| compound | symmetry | system | theory | remark | result |
|---|---|---|---|---|---|
| FeCoNi(100) | I4mm, No. 107 | 6.1-Å-thick slab | DFT (PBEsol) | - | density of states within about 0.2 eV of the Fermi energy 1.026 states/eV per atom; spin polarisation in the vicinity of the Fermi level -66.93 %; maximum atom-resolved spin moment 2.841 μB |
| MnFePdNi | P4mm | (110) surface, 3.8 Å film | optB88-vdW | - | density of states within about 0.2 eV of the Fermi energy 0.879 states/eV per atom; spin polarisation in the vicinity of the Fermi level -51.47 %; maximum atom-resolved spin moment 4.047 μB |
| HfCoNiSi2 | I-4m2 | (100) surface, 5.6 Å film | r2SCAN meta-GGA | - | density of states within about 0.2 eV of the Fermi energy 0.622 states/eV per atom; spin polarisation in the vicinity of the Fermi level 23.62 %; maximum atom-resolved spin moment 1.264 μB |
| AgIn(100) | C2/m, No. 12 | 14.3-Å-thick slab | WC | - | density of states within about 0.2 eV of the Fermi energy 0.330 states/eV per atom |
| C54-titanium disilicide(001) | - | 12.7-Å-thick slab | r2SCAN meta-GGA | - | density of states within about 0.2 eV of the Fermi energy 0.530 states/eV per atom |
| copper (Cu) | - | (111) film, ~10 Å thick | r2SCAN meta-GGA | - | density of states within about 0.2 eV of the Fermi energy 0.299 states/eV per atom |
| indium (In) | - | (110) film, around 15 angstroms thick, outermost indium swapped out for tin | DFT (PBE) | doubtful | density of states within about 0.2 eV of the Fermi energy 0.612 states/eV per atom |
| IrCuAl2(110) | Cmme, No. 67 | 10.8-Å-thick slab | r2SCAN+SOC | - | density of states within about 0.2 eV of the Fermi energy 0.297 states/eV per atom |
| BaSn(001) | Cmcm, No. 63 | 9.4-Å-thick slab | DFT (PBEsol) | - | density of states within about 0.2 eV of the Fermi energy 0.948 states/eV per atom |
| CoPdNi(11-20) | P3m1, No. 156 | 6.5-Å-thick slab | RPBE | - | density of states within about 0.2 eV of the Fermi energy 1.126 states/eV per atom; spin polarisation in the vicinity of the Fermi level -67.46 %; maximum atom-resolved spin moment 2.053 μB |
| WC-type tantalum carbide(11-20) | - | 10.6-Å-thick slab | RPBE | - | density of states within about 0.2 eV of the Fermi energy 0.597 states/eV per atom |
| ZrPtSi2 | Pmc2_1, No. 26 | - | DFT (PBEsol) | - | density of states within about 0.2 eV of the Fermi energy 0.504 states/eV per atom |
| CdCuS2 | P3m1 | - | DFT (PBEsol) | - | density of states within about 0.2 eV of the Fermi energy 0.534 states/eV per atom; average electron speed at the Fermi level 3.649 10⁵ m/s |
| Pb3GeSn2 | P3m1, No. 156 | - | WC | - | density of states within about 0.2 eV of the Fermi energy 0.215 states/eV per atom |
| Si2CGe(11-20) | R3m, No. 160 | 10.0-Å-thick slab | revPBE+D3(BJ) | - | density of states within about 0.2 eV of the Fermi energy 0.305 states/eV per atom |
| TlBi2(11-20) | P6/mmm, No. 191 | 5.8-Å-thick slab | r2SCAN meta-GGA | doubtful | density of states within about 0.2 eV of the Fermi energy 0.374 states/eV per atom |
| Fe3CoB2 | Fmm2 | (110) surface, 7.0 Å film | r2SCAN meta-GGA | - | density of states within about 0.2 eV of the Fermi energy 0.549 states/eV per atom; spin polarisation in the vicinity of the Fermi level -36.05 %; maximum atom-resolved spin moment 2.733 μB |
| MnFeNi(11-20) | P3m1, No. 156 | 6.1-Å-thick slab | DFT-LDA | doubtful | density of states within about 0.2 eV of the Fermi energy 1.619 states/eV per atom |
| L12 LuGa3(111) | - | 9.6-Å-thick slab | r2SCAN meta-GGA | doubtful | density of states within about 0.2 eV of the Fermi energy 0.510 states/eV per atom |
| Co2NiSi6(100) | I4/mmm, No. 139 | 7.5-Å-thick slab | DFT-LDA | - | density of states within about 0.2 eV of the Fermi energy 0.555 states/eV per atom |
| AuCu3-type YSn3 | Pm-3m | (111) surface, 8.1 Å film | DFT (PBE) | - | density of states within about 0.2 eV of the Fermi energy 0.496 states/eV per atom |
| monoclinic cobalt monogermanide | C2/m, No. 12 | - | r2SCAN meta-GGA | - | density of states within about 0.2 eV of the Fermi energy 0.483 states/eV per atom |
| TaMoN2(10-10) | P-3m1, No. 164 | 10.0-Å-thick slab | optB88-vdW | - | density of states within about 0.2 eV of the Fermi energy 0.414 states/eV per atom |
| AlIr(11-20) | R-3m, No. 166 | 8.4-Å-thick slab | DFT-LDA | doubtful | density of states within about 0.2 eV of the Fermi energy 0.614 states/eV per atom |